Computed values

With r²SCAN+rVV10 with HSE06 band edges, we obtain for the point defect Seᵢ in YScSe₃ (space group C2/m, #12) (growth conditions most conducive to defect formation) (remark: further charges may be stable) a formation energy with Fermi level at valence band top (charge 0) of 1.46 eV. With r2SCAN meta-GGA, we obtain for the point defect V_Se (q = 0) in chalcopyrite copper indium selenide (under selenium-rich conditions) a formation energy of 2.3 eV. With HSE06 hybrid DFT, we obtain for V_Ga-Zn_Ga in 3C-gallium(III) phosphide (remark: the host may rearrange around Zn_Ga–v_Ga(-2); Zn_Ga–v_Ga can rearrange into a lower defect; v_Ga can rearrange into a lower defect) a binding energy (positive if they attract) (Fermi level at mid-gap) of -0.41 eV. With r²SCAN+rVV10, we obtain for a (0001)-oriented surface of Ta₂Se₃S (space group P6̄m2, #187) (terminated by Se over Ta, Se, Se, Ta, Se and S) a work function of 5.5 eV. Calculations on Na₂Pb₂O₃ (space group C2/m, #12) with r²SCAN+rVV10 yield a theoretical layer band gap of 3.11 eV, a theoretical layer least direct gap of 3.33 eV and a theoretical layer band gap with spin-orbit coupling of 2.97 eV. With r²SCAN with HSE06 band edges, we obtain for the point defect Hᵢ in distrontium divanadate (space group C2/m, #12) a zero phonon line (hole capture at charge 0) of 3.42 eV, a relaxation energy (hole capture at charge 0) of 0.98 eV, an emission peak if radiative (hole capture at charge 0) of 2.44 eV and an emission width at 300 K (hole capture at charge 0) of 0.71 eV. Calculations on a (101̄0)-oriented surface of Na₃InCl₆ (space group P3̄1c, #163) (terminated by half a layer of Na over 2 Cl) with r²SCAN+rVV10 yield a theoretical gap at face of 4.44 eV. Calculations on a (101̄1)-oriented surface of Rb₃V₂Br₉ (space group P6₃/mmc, #194) (terminated by Br over Rb, from the bulk band edges) with HSE06 hybrid DFT yield an ionization potential of 6.5 eV. Calculations on a (010)-oriented surface of sodium lithium carbonate (space group P1, #1) (terminated by Na over Na and O, from the bulk band edges) with HSE06 hybrid DFT yield an electron affinity of -0.9 eV. Calculations on a (010)-oriented surface of BaHf₂F₁₁ (space group Ibam, #72) (terminated by F over 2 F) with r2SCAN meta-GGA yield an outer atoms move out from slab middle (F) of 0.18 Å. With r²SCAN with HSE06 band edges, we obtain for the point defect Hᵢ in carborundum (space group P6₃mc, #186) (growth conditions most conducive to defect formation) a formation energy with Fermi level at valence band top (charge +1) of 1.31 eV, a formation energy with Fermi level at valence band top (charge 0) of 3.74 eV and a formation energy with Fermi level at valence band top (charge -1) of 5.03 eV. With r2SCAN meta-GGA, we obtain for Ca₂ScRuO₆ (space group P2₁/c, #14) a net magnetic moment of 0.0 μB per atom.